DFT results

At the PBEsol level, the band of the O-H stretch of weakly hydrogen-bonded OH bonded to Si (the higher in wavenumber of 2 such; 2 modes per cell) at the reacting site before the step O-SiMe3* + AlCl3 → O-AlCl2* + SiMe3Cl (earlier: SiMe3(NMe2) binds at O-H and loses NMe2 as HNMe2) on α-cristobalite SiO2(101) surface with 4.9 single silanol groups per nm² (1.6 nm² cell) shows a mean internuclear distance r of the bonds taking part in the stretch of 0.980 Å.